DFT results

formula, space group, case, method, electronic density of states near the Fermi level (within about 0.4 eV) [states/eV per atom]
IrCuAl2, Pmmm, "Si substituting for Al, under -3% of biaxial strain in the (100) plane, 25% Si", PW91, 0.352